Simulation summary

- bare Cu(111), reaction Ru(C6H6)(chd) → C12H13Ru* + H* (by C-H scission; Ru(C6H6)(chd) = (benzene)(1,3-cyclohexadiene)ruthenium), 0.88 nm² cell, gas at 10 Pa: transition-state theory on rev-vdW-DF2//r²SCAN+rVV10 (remark: this method missed its lab check on sticking probabilities) Arrhenius parameter Ea for the rate constant from the adsorbed state at 250 °C 0.79 eV, log10[k(250 °C)/s⁻¹] for the adsorbed precursor state reacting 5.0, log10 of the rate constant of the reverse reaction in s⁻¹ at 250 °C 6.2, base-10 logarithm of the reactive sticking coefficient, 250 °C -6.5
- bare Co(0001) surface, reaction Si(nPr)(OMe)3 → C6H15O3Si* + H* (by C-H scission; Si(nPr)(OMe)3 = trimethoxy(propyl)silane), 1.47 nm² supercell, gas pressure 10 Pa: transition-state theory on rev-vdW-DF2//r²SCAN+rVV10 (remark: this method missed its lab check on sticking probabilities) Arrhenius parameter Ea for the rate constant from the adsorbed state at 250 °C 0.65 eV, log10[k(250 °C)/s⁻¹] for the adsorbed precursor state reacting 6.4, log10 of the rate constant of the reverse reaction in s⁻¹ at 250 °C 6.0, base-10 logarithm of the reactive sticking coefficient, 250 °C -3.0
- amorphous Ta2O5 with 4.7 OH per nm², reaction C2H5O* + H2O → EtOH + OH* at a full inhibitor layer of ethanol (bound by EtOH + OH* → C2H5O* + H2O; 4.7 per nm²), 1.27 nm² cell, gas at 10 Pa: transition-state theory on HSE06-D3(BJ)//r²SCAN+rVV10 (remark: r2SCAN+rVV10 missed its lab check on layers' densities and losses; one patch of a glass that a learned potential made; the slab has a lower form) Arrhenius parameter Ea for the rate constant from the adsorbed state at 250 °C 0.56 eV, log10[k(250 °C)/s⁻¹] for the adsorbed precursor state reacting 7.2, log10 of the rate constant of the reverse reaction in s⁻¹ at 250 °C 10.9, base-10 logarithm of the reactive sticking coefficient, 250 °C -5.0
- monoclinic HfO2(-111) hydroxylated to 2.3 OH/nm² at terminal sites and 2.3 OH/nm² at bridging sites, reaction Ru(tmm)(CO)3 → RuC7H6O3* (in which the surface's O-H bond parts; Ru(tmm)(CO)3 = tricarbonyl(trimethylenemethane)ruthenium), 1.31 nm² supercell, gas pressure 10 Pa: transition-state theory on HSE06-D3(BJ)//r²SCAN+rVV10 (remark: r2SCAN+rVV10 missed its lab check on sticking probabilities) Arrhenius parameter Ea for the rate constant from the adsorbed state at 250 °C 0.72 eV, log10[k(250 °C)/s⁻¹] for the adsorbed precursor state reacting 4.7, log10 of the rate constant of the reverse reaction in s⁻¹ at 250 °C 5.6, log10 of the forward rate per site in s⁻¹ at 250 °C, ignoring the reverse reaction -1.0
- amorphous MoO3 with 4.1 OH per nm² (a model of molybdenum's native oxide), carrying the product of Ru(chd)(CO)3 → Ru(chd)(CO)2* + CO, reaction Ru(chd)(CO)2* + H2 → RuH(chd)(CO)2* + H* (with that H on an atom that held the fragment), 1.46 nm² supercell, gas pressure 10 Pa: transition-state theory on HSE06-D3(BJ)//r²SCAN+rVV10 (remark: not checked against measurements; a spin crossing wasn't calculated; its electronic state is in doubt; one patch of a glass that a learned potential made; the precursor's own reaction is doubtful) Arrhenius parameter Ea for the rate constant from the adsorbed state at 250 °C 0.27 eV, log10[k(250 °C)/s⁻¹] for the adsorbed precursor state reacting 9.2, log10 of the forward rate per site in s⁻¹ at 250 °C, ignoring the reverse reaction 0.7
- bare W(110) surface, reaction HfI4 → HfI4* (between the inhibitors) at a full inhibitor layer of (dimethylamino)trimethylsilane (bound by SiMe3(NMe2) → SiC5H14N* + ½ H2; 2.0 per nm²), 1.48 nm² supercell, gas pressure 10 Pa: transition-state theory on r²SCAN+rVV10 (remark: not checked against measurements; from a constrained structure, not a true saddle; the inhibitors move aside, over an unknown barrier; the top may be a constrained point on the way into the layer; with estimated vibrations) Arrhenius parameter Ea for the rate constant from the adsorbed state at 250 °C 0.12 eV, lg(A/s⁻¹) for the forward reaction of the adsorbed reactant, T = 250 °C 12.5, log10[k(250 °C)/s⁻¹] for the adsorbed precursor state reacting 11.3, base-10 logarithm of the reactive sticking coefficient, 250 °C -3.1
- a-Al2O3 slab with 7.2 surface OH per nm², reaction O-H* + WOCl4 → O-WOCl3* + HCl at a full inhibitor layer of (dimethylamino)trimethylsilane (bound by SiMe3(NMe2) + H* → SiC3H9* + C2H7N; 2.7 per nm²), 1.11 nm² supercell, gas pressure 10 Pa: transition-state theory on r²SCAN+rVV10 (remark: not checked against measurements; one patch of a glass that a learned potential made; the slab has a lower form; with estimated vibrations) Arrhenius parameter Ea for the rate constant from the adsorbed state at 400 °C 1.21 eV, lg(A/s⁻¹) for the forward reaction of the adsorbed reactant, T = 400 °C 11.9, log10[k(400 °C)/s⁻¹] for the adsorbed precursor state reacting 2.9, log10 of the rate constant of the reverse reaction in s⁻¹ at 400 °C 9.9, base-10 logarithm of the reactive sticking coefficient, 400 °C -9.6
- amorphous Si3N4 with 4.3 NH2 and 4.3 NH per nm², carrying the product of N-H* + CoCp2 → N-Co(C5H5)* + CpH, reaction Co(C5H5)* + H2 → CoH* + CpH, 1.16 nm² supercell, gas pressure 10 Pa: transition-state theory on r²SCAN+rVV10 (remark: not checked against measurements; a bond of the adsorbed molecule is much longer than in the gas; includes a rearrangement of the surface; its edge-sharing tetrahedra may be unusually reactive; one patch of a glass that a learned potential made; the precursor's own reaction is doubtful; the reference surface relaxed to a lower form; the slab has a lower form) Arrhenius parameter Ea for the rate constant from the adsorbed state at 250 °C 0.68 eV, lg(A/s⁻¹) for the forward reaction of the adsorbed reactant, T = 250 °C 13.3, log10[k(250 °C)/s⁻¹] for the adsorbed precursor state reacting 6.7
- low-cristobalite SiO2(101) carrying 4.9 Si-H moieties per nm², reaction Mo(PhEt)2 → Mo(PhEt)* + PhEt (Mo(PhEt)2 = bis(ethylbenzene)molybdenum), 1.63 nm² supercell, gas pressure 10 Pa: transition-state theory on rev-vdW-DF2//r²SCAN+rVV10 (remark: this method missed its lab check on sticking probabilities; a lower path may exist; from a constrained structure, not a true saddle; with estimated vibrations) Arrhenius parameter Ea for the rate constant from the adsorbed state at 250 °C 2.58 eV, log10[k(250 °C)/s⁻¹] for the adsorbed precursor state reacting -11.0, base-10 logarithm of the reactive sticking coefficient, 250 °C -24.9
- TiC (100), bare, reaction [C4H9S]* + Ru(tmm)(CO)3 → [C4H9S]Ru(tmm)(CO)2* + CO (Ru(tmm)(CO)3 = tricarbonyl(trimethylenemethane)ruthenium) at a full inhibitor layer of butanethiol (bound by BuSH → C4H9S* + H*; 2.5 per nm²), less one molecule per cell,, 1.21 nm² supercell, gas pressure 10 Pa: transition-state theory on r²SCAN+rVV10 (remark: not checked against measurements; with estimated vibrations) Arrhenius parameter Ea for the rate constant from the adsorbed state at 250 °C 1.83 eV, lg(A/s⁻¹) for the forward reaction of the adsorbed reactant, T = 250 °C 13.1, log10[k(250 °C)/s⁻¹] for the adsorbed precursor state reacting -4.6, log10 of the rate constant of the reverse reaction in s⁻¹ at 250 °C 9.3, Arrhenius desorption energy E_des of the gaseous product, T = 250 °C 0.81 eV, log10 of the prefactor of desorption of the gaseous product in s⁻¹ at 250 °C 16.3
- bare Rh(111), reaction MoCl5 → MoCl4* + Cl* at a full inhibitor layer of (dimethylamino)trimethylsilane (bound by SiMe3(NMe2) → SiC5H14N* + ½ H2; 2.0 per nm²), 0.99 nm² cell, gas at 10 Pa: transition-state theory on optB88-vdW//r²SCAN+rVV10 (remark: not checked against measurements; an unconfirmed saddle; its electronic state is in doubt; r2SCAN+rVV10's magnetism here may be an artefact; the inhibitors move aside, over an unknown barrier; with estimated vibrations) Arrhenius parameter Ea for the rate constant from the adsorbed state at 400 °C 0.44 eV, log10[k(400 °C)/s⁻¹] for the adsorbed precursor state reacting 9.9, log10 of the rate constant of the reverse reaction in s⁻¹ at 400 °C 12.8, log10 of the forward rate per site in s⁻¹ at 400 °C, ignoring the reverse reaction 4.1
- TiN (100), bare, reaction Co(CO)3(NO) → O* + C3CoNO3* at a full inhibitor layer of aniline (bound by aniline → C6H6N* + ½ H2; 4.5 per nm²), less one molecule per cell,, 1.78 nm² supercell, gas pressure 10 Pa: transition-state theory on r²SCAN+rVV10 (remark: not checked against measurements; from a constrained structure, not a true saddle; the top may be a constrained point on the way into the layer; with estimated vibrations) Arrhenius parameter Ea for the rate constant from the adsorbed state at 250 °C 0.15 eV, lg(A/s⁻¹) for the forward reaction of the adsorbed reactant, T = 250 °C 11.0, log10[k(250 °C)/s⁻¹] for the adsorbed precursor state reacting 9.6, log10 of the rate constant of the reverse reaction in s⁻¹ at 250 °C -2.7, base-10 logarithm of the reactive sticking coefficient, 250 °C -3.1
- bare Ru(0001) surface, reaction HfCp2Me2 → C12H15Hf* + H* (by C-H scission; HfCp2Me2 = bis(cyclopentadienyl)dimethylhafnium) at a full inhibitor layer of (dimethylamino)trimethylsilane (bound by SiMe3(NMe2) → SiC5H14N* + ½ H2; 1.9 per nm²), 1.57 nm² supercell, gas pressure 10 Pa: transition-state theory on rev-vdW-DF2//r²SCAN+rVV10 (remark: not checked against measurements; the inhibitors move aside, over an unknown barrier; with estimated vibrations) Arrhenius parameter Ea for the rate constant from the adsorbed state at 250 °C 0.40 eV, log10[k(250 °C)/s⁻¹] for the adsorbed precursor state reacting 6.7, log10 of the rate constant of the reverse reaction in s⁻¹ at 250 °C 4.0, base-10 logarithm of the reactive sticking coefficient, 250 °C -7.1
- amorphous InGaZnO4 with 6.9 OH per nm², reaction MoF6 → MoF5* + F* (with one of the surface's O pulled off it and onto the Mo), 1.16 nm² cell, gas at 10 Pa: transition-state theory on rev-vdW-DF2//r²SCAN+rVV10 (remark: this method missed its lab check on sticking probabilities; a lower, reacted state exists; an approximate top, which may be no true saddle; includes a rearrangement of the surface; one patch of a glass that a learned potential made; other bonds change too; the saddle covers only part of the step; the saddle may be that of another motion; the slab has a lower form; with estimated vibrations) Arrhenius parameter Ea for the rate constant from the adsorbed state at 250 °C 0.07 eV, log10[k(250 °C)/s⁻¹] for the adsorbed precursor state reacting 12.8, log10 of the forward rate per site in s⁻¹ at 250 °C, ignoring the reverse reaction 4.2
- Si(110) surface with each topmost Si atom capped by one hydrogen atom, reaction Si-H* + Ru(tmm)(CO)3 → Si-Ru(CO)3(tmm·H)* (Ru(tmm)(CO)3 = tricarbonyl(trimethylenemethane)ruthenium), 1.25 nm² supercell, gas pressure 10 Pa: transition-state theory on HSE06-D3(BJ)//r²SCAN+rVV10 (remark: r2SCAN+rVV10 missed its lab check on sticking probabilities; from a constrained structure, not a true saddle; with estimated vibrations) Arrhenius parameter Ea for the rate constant from the adsorbed state at 250 °C 1.58 eV, log10[k(250 °C)/s⁻¹] for the adsorbed precursor state reacting -2.1, log10 of the rate constant of the reverse reaction in s⁻¹ at 250 °C 2.2, log10 of the forward rate per site in s⁻¹ at 250 °C, ignoring the reverse reaction -11.4
- bare Mo(110), reaction MoF6 → MoF4* + F* + F* at a full inhibitor layer of butanal (bound by butanal → C4H7O* + ½ H2; 5.9 per nm²), less one molecule per cell,, 1.54 nm² cell, gas at 10 Pa: transition-state theory on optB88-vdW//r²SCAN+rVV10 (remark: not checked against measurements; from a constrained structure, not a true saddle; the adsorbed precursor is ionized, so this holds only at about one per cell; the inhibitors move aside, over an unknown barrier; the rate leaves out the wait in a deeper state, so may be far too fast; the top may be a constrained point on the way into the layer; with estimated vibrations) Arrhenius parameter Ea for the rate constant from the adsorbed state at 400 °C 0.70 eV, log10[k(400 °C)/s⁻¹] for the adsorbed precursor state reacting 7.0